DFT results

compound; case; theory; remark; result
OH-terminated amorphous SiO2 (4.1 OH nm⁻²); "reaction Ru(tmm)(CO)3 → Ru(tmm)(CO)2* + CO (Ru(tmm)(CO)3 = tricarbonyl(trimethylenemethane)ruthenium) at a full inhibitor layer of phenol (bound by phenol + OH* → C6H5O* + H2O; 4.1 per nm²), less one molecule per cell,, 1.45 nm² supercell, gas pressure 10 Pa"; transition-state theory on r2SCAN+rVV10; "not checked against measurements; a product has no bond to the surface, and might desorb; from a constrained structure, not a true saddle; one patch of a glass that a learned potential made; the constraint may raise the top; the slab has a lower form; with estimated vibrations"; "log10(r_net / s⁻¹) per site at 150 °C, competing reactions neglected -27.8; log10(r_net / s⁻¹) per site at 250 °C, competing reactions neglected -22.8; log10(r_net / s⁻¹) per site at 350 °C, competing reactions neglected -19.4"
Cu (110), bare; "reaction [C6H5N]H* + Hf(NMe2)4 → [C6H5N]Hf(NMe2)3* + HNMe2 (Hf(NMe2)4 = tetrakis(dimethylamido)hafnium) at a full inhibitor layer of aniline (bound by aniline → C6H6N* + ½ H2; 3.7 per nm²), 1.08 nm² supercell, gas pressure 10 Pa"; transition-state theory on optB88-vdW//r2SCAN+rVV10; "not checked against measurements; a lower path may exist; an unconfirmed saddle; with estimated vibrations"; log10 k_fwd (k_fwd in s⁻¹, adsorbed reactant) at 250 °C -8.5
β-Si3N4(0001) with 6.0 OH and 6.0 NH per nm², carrying the product of O-H* + MoCp2H2 → O-MoH(C5H5)2* + H2; H2 adsorbed, 1.50 nm² cell; r2SCAN+rVV10; "not checked against measurements; the slab has a lower form"; E_ads of the molecule (negative = bound) -0.07 eV
Co (0001), bare; "MoO2Cl2 adsorbed on a full inhibitor layer of butylphosphonic acid (bound by BuPO3H2 → PC4H10O3* + ½ H2; 5.4 per nm²), less one molecule per cell,, supercell area of 1.47 nm²"; transition-state theory on rev-vdW-DF2//r2SCAN+rVV10; "not checked against measurements; it binds more strongly between the inhibitors; rates may be too high at low temperature; with estimated vibrations"; "Arrhenius E_des for intact molecular desorption at 400 °C 0.53 eV; log10(k_des/s⁻¹) for molecular desorption at 250 °C 11.3; log10(k_des/s⁻¹) for molecular desorption at 400 °C 12.5; log10(k_des/s⁻¹) for molecular desorption at 550 °C 13.2"
clean TiN(100) surface; "reaction [C3H7O]* + MoCl5 → Cl* + [C3H7O]MoCl4 at a full inhibitor layer of isopropanol (bound by iPrOH → C3H7O* + ½ H2; 5.0 per nm²), 1.78 nm² supercell, gas pressure 10 Pa"; transition-state theory on optB88-vdW//r2SCAN+rVV10; "not checked against measurements; each molecule is taken to wait as the bound ion; from a constrained structure, not a true saddle; the adsorbed precursor is ionized, so this holds only at about one per cell; with estimated vibrations"; log10 k_fwd (k_fwd in s⁻¹, adsorbed reactant) at 400 °C -11.6
W (110), bare; "reaction C4H11O3Si* + H2 → Si(nBu)(OH)3 + H* at a full inhibitor layer of butyltrihydroxysilane (bound by Si(nBu)(OH)3 → SiC4H11O3* + ½ H2; 5.4 per nm²), 1.48 nm² supercell, gas pressure 10 Pa"; transition-state theory on rev-vdW-DF2//r2SCAN+rVV10; "r2SCAN+rVV10 missed its lab check on layers' densities and losses; may be too slow, as its settled product isn't used"; "activation energy from the local Arrhenius slope for gaseous product desorption at 250 °C 1.03 eV; base-10 logarithm of the product desorption rate constant in s⁻¹ at 250 °C 12.5"
hydroxyl-covered (-111) face of monoclinic-phase HfO2 with 2.3 singly coordinated and 2.3 bridging OH species per nm²; "HfCl4 adsorbed on a full inhibitor layer of aniline (bound by aniline + OH* → C6H6N* + H2O; 4.6 per nm²), supercell area of 1.31 nm²"; HSE06-D3(BJ)//r2SCAN+rVV10; not checked against measurements; E_ads of the molecule (negative = bound) -0.46 eV
a-Al2O3 (F coverage: 7.2 nm⁻²); reaction Hf(OtBu)4 → Hf(OtBu)3* + OtBu* (Hf(OtBu)4 = tetrakis(tert-butoxo)hafnium), supercell area of 2.22 nm²; r2SCAN+rVV10; "this method missed its lab check on barriers; a higher saddle may lie on the way; an unconfirmed saddle; includes a rearrangement of the surface; one patch of a glass that a learned potential made; the slab has a lower form"; activation barrier from the adsorbed state 0.25 eV
Cu2O(100) with 5.6 μ-OH/nm² (a copper native-oxide model) bearing the O-MoOF3* product of O-H* + MoOF4 → O-MoOF3* + HF; reaction MoOF3* + H2 → MoHOF2* + HF, supercell area of 1.43 nm²; r2SCAN+rVV10; the precursor's own reaction is doubtful; d_Mo-H (new bond, product state) 1.74 Å
AlN(0001), with NH2 on three in four of the top Al atoms and NH3 on the rest, carrying the product of Ru(PhEt)(Et-chd) → Ru(PhEt)* + Et-chd; reaction Ru(PhEt)* + H2 → Ru(H2)* + PhEt (with the co-reactant's H-H bond parted), 1.00 nm² cell, gas at 10 Pa; transition-state theory on r2SCAN+rVV10; "not checked against measurements; a higher saddle may lie on the way; a lower path may exist; the polar slab has an unscreened field; the precursor's own reaction is doubtful"; lg of the reactive collision probability at the surface at 250 °C -10.0
clean distorted cubic-phase TaN(100); "reaction Mo(cht)(CO)3 → MoC10H8O3* (in which its C bonds to the surface's N; Mo(cht)(CO)3 = tricarbonyl(cycloheptatriene)molybdenum), supercell area of 1.54 nm²"; rev-vdW-DF2//r2SCAN+rVV10; "r2SCAN+rVV10 missed its lab check on barriers; a structure isn't fully relaxed; its electronic state is in doubt; the adsorbed molecule has a nearly broken bond; the ideal slab's distortion is peculiar to this cell"; activation barrier from the adsorbed state 1.60 eV
OH-terminated wz-CoO(0001), 5.7 bridge-bonded OH per nm², a model for cobalt's native oxide; "reaction O-H* + HfCl4 → O-HfCl3* + HCl at a full inhibitor layer of butanethiol (bound by BuSH + OH* → C4H9S* + H2O; 5.7 per nm²), less one molecule per cell,, 1.40 nm² supercell, gas pressure 10 Pa"; transition-state theory on HSE06-D3(BJ)//r2SCAN+rVV10; "not checked against measurements; from a constrained structure, not a true saddle; the top may be a constrained point on the way into the layer; with estimated vibrations"; log10 k_fwd (k_fwd in s⁻¹, adsorbed reactant) at 250 °C 0.6
Si0.5Ge0.5(100), with OH on each dimer's Si and H on its Ge, on alternate sides of the row versus amorphous SiO2 with 4.1 OH per nm²; initial uptake of tricarbonyl(trimethylenemethane)ruthenium with no inhibitor, under 10 Pa of precursor; transition-state theory on r2SCAN+rVV10 (no better than guessing on published processes); "this method missed its lab check on sticking probabilities; first steps on ideal surfaces, not a film's selectivity; one patch of a glass that a learned potential made; the limits are for a further step that takes 1 s or no time; the reference surface relaxed to a lower form; the slab has a lower form; this approach missed its lab check on selectivity; uptake on hydroxylated SiGe is rough"; "lower limit of log10 of the uptake rate on hydroxylated SiGe over that on SiO2 (250 °C) -5.2; lower limit of log10 of the uptake rate on hydroxylated SiGe over that on SiO2 (350 °C) -6.4; upper limit of log10 of the uptake rate on hydroxylated SiGe over that on SiO2 (250 °C) -1.1; upper limit of log10 of the uptake rate on hydroxylated SiGe over that on SiO2 (350 °C) 1.1"
bare Cu(111) versus amorphous SiO2 with 4.1 Si-CH3 per nm²; initial uptake of tetrakis(ethylmethylamido)hafnium with no inhibitor, precursor at 10 Pa; transition-state theory on optB88-vdW//r2SCAN+rVV10 (no better than guessing on published processes); "r2SCAN+rVV10 missed its lab check on sticking probabilities; first steps on ideal surfaces, not a film's selectivity; one patch of a glass that a learned potential made; the slab may have a lower form; this approach missed its lab check on selectivity; uptake on Cu(111) may be too high; uptake on methylated SiO2 is rough"; "log10 of the uptake rate on Cu(111) over that on methylated SiO2 (150 °C) 20.1; log10 of the uptake rate on Cu(111) over that on methylated SiO2 (250 °C) 18.5; log10 of the uptake rate on Cu(111) over that on methylated SiO2 (350 °C) 17.2"
Mo (110), bare; "reaction Si(OH)(OtBu)3 → Si(OtBu)3* + OH* (Si(OH)(OtBu)3 = tris(tert-butoxy)(hydroxy)silane) at a full inhibitor layer of butanethiol (bound by BuSH → C4H9S* + ½ H2; 5.9 per nm²), less one molecule per cell,, supercell area of 1.54 nm²"; rev-vdW-DF2//r2SCAN+rVV10; "not checked against measurements; a structure isn't fully relaxed; a surface atom is drawn up, over an unknown barrier; from a constrained structure, not a true saddle"; "apparent activation energy relative to the separated reactants 7.05 eV; activation barrier from the adsorbed state 7.74 eV; E_TS(inhibited) − E_TS(uninhibited), each at its best site 8.63 eV"
O-precovered Ru(0001) (θ = 0.25 ML, hcp hollows, 2×2 structure); "reaction [C6H6N]* + MoO2Cl2 → Cl* + [C6H6N]MoO2Cl* at a full inhibitor layer of aniline (bound by aniline → C6H6N* + ½ H2; 4.0 per nm²), 1.76 nm² supercell, gas pressure 10 Pa"; transition-state theory on rev-vdW-DF2//r2SCAN+rVV10; "not checked against measurements; from a constrained structure, not a true saddle; the product can fall back, so it assumes a further step that takes 1 s; with estimated vibrations"; "log10(r_net / s⁻¹) per site at 250 °C, competing reactions neglected -22.0; log10(r_net / s⁻¹) per site at 400 °C, competing reactions neglected -20.1; log10(r_net / s⁻¹) per site at 550 °C, competing reactions neglected -18.8"
clean NiAl(110) surface; "reaction Ru(EtCp)2 → C14H17Ru* + H* (by C-H scission; Ru(EtCp)2 = bis(ethylcyclopentadienyl)ruthenium) at a full inhibitor layer of aniline (bound by aniline → C6H6N* + ½ H2; 4.3 per nm²), 0.92 nm² supercell, gas pressure 10 Pa"; transition-state theory on rev-vdW-DF2//r2SCAN+rVV10; "not checked against measurements; from a constrained structure, not a true saddle; the final products' energy is unknown; with estimated vibrations"; "log10(r_net / s⁻¹) per site at 150 °C, competing reactions neglected -38.9; log10(r_net / s⁻¹) per site at 250 °C, competing reactions neglected -31.5; log10(r_net / s⁻¹) per site at 350 °C, competing reactions neglected -26.5"
amorphous Si2N2O with surface coverages of 1.7 nm⁻² for NH2, 3.4 nm⁻² for OH and 3.4 nm⁻² for NH; tricarbonyl(2,3-dimethylbutadiene)ruthenium adsorbed, supercell area of 1.18 nm²; r2SCAN+rVV10; "one patch of a glass that a learned potential made; the slab has a lower form"; "Δμ per cell on adsorption (positive for positive end outward) 0.15 e Å; zero-point energy correction to the adsorption energy 0.03 eV; harmonic adsorption entropy at 250 °C and 1 bar -206 J/(mol K)"
disordered RuO2 layer on Ru(0001), with 3.8 OH per nm² (a model of ruthenium's native oxide); reaction O-H* + MoO2Br2 → O-MoO2Br* + HBr, 1.57 nm² cell, gas at 10 Pa; transition-state theory on r2SCAN+rVV10; "not checked against measurements; one patch of a glass that a learned potential made; the product isn't quite the equation's"; "activation energy from the local Arrhenius slope for gaseous product desorption at 250 °C 0.54 eV; log10 of the product desorption prefactor in s⁻¹ (250 °C) 14.7; base-10 logarithm of the product desorption rate constant in s⁻¹ at 250 °C 9.5"
amorphous WO3 with 4.1 OH per nm² (a model of tungsten's native oxide), carrying the product of MoO2(acac)2 → MoO2(acac)* + acac*; reaction MoO2(acac)* + H2 → MoHO2* + Hacac, 1.46 nm² cell, gas at 10 Pa; transition-state theory on optB88-vdW//r2SCAN+rVV10; "not checked against measurements; a structure isn't fully relaxed; one patch of a glass that a learned potential made; the precursor's own reaction is doubtful"; "activation energy from the local Arrhenius slope for gaseous product desorption at 250 °C 0.62 eV; base-10 logarithm of the product desorption rate constant in s⁻¹ at 250 °C 12.3"
Si(110), with one H on each top Si atom; (cyclopentadienyl)tris(dimethylamido)hafnium adsorbed, 1.25 nm² cell; r2SCAN+rVV10; -; "Δμ per cell on adsorption (positive for positive end outward) 0.11 e Å; zero-point energy correction to the adsorption energy 0.02 eV; harmonic adsorption entropy at 250 °C and 1 bar -213 J/(mol K)"
bare CoSi2(111), ending in a Si-Co-Si trilayer; "reaction [C6H6N]* + Ru(tmm)(CO)3 → [C6H6N]Ru(tmm)(CO)2* + CO (Ru(tmm)(CO)3 = tricarbonyl(trimethylenemethane)ruthenium) at a full inhibitor layer of aniline (bound by aniline → C6H6N* + H*; 3.6 per nm²), less one molecule per cell,, 1.10 nm² cell, gas at 10 Pa"; transition-state theory on rev-vdW-DF2//r2SCAN+rVV10; "not checked against measurements; with estimated vibrations"; "activation energy from the local Arrhenius slope for gaseous product desorption at 250 °C 1.48 eV; base-10 logarithm of the product desorption rate constant in s⁻¹ at 250 °C 2.2"
O-Ru(dmpd)*-decorated amorphous TiO2 (4.1 OH per nm²), made by O-H* + Ru(dmpd)2 → O-Ru(dmpd)* + Hdmpd; reaction Ru(dmpd)* + H2 → RuH* + Hdmpd, supercell area of 1.46 nm²; optB88-vdW//r2SCAN+rVV10; "not checked against measurements; one patch of a glass that a learned potential made; the precursor's own reaction is doubtful"; "activation barrier from the adsorbed state 0.33 eV; apparent activation energy relative to the separated reactants -0.05 eV; ΔE_r for forming the adsorbed products from the non-interacting reactants -0.31 eV; reaction energy including product desorption, relative to the separated reactants 3.01 eV; desorption energy E_des of the gas-phase product 3.32 eV"
hydroxylated rutile-type SnO2(110) with 4.7 μ1-OH and 4.7 μ2-OH per nm²; MoF6 adsorbed, supercell area of 1.29 nm²; transition-state theory on r2SCAN+rVV10; "not checked against measurements; includes a surface proton's move; sensitive to the slab's thickness"; "Arrhenius E_des for intact molecular desorption at 250 °C 1.22 eV; log10 of the prefactor of molecular desorption in s⁻¹ at 250 °C 17.5; log10(k_des/s⁻¹) for molecular desorption at 150 °C 2.9; log10(k_des/s⁻¹) for molecular desorption at 250 °C 5.7; log10(k_des/s⁻¹) for molecular desorption at 350 °C 7.6; log10(k_des/s⁻¹) for molecular desorption at 450 °C 8.9"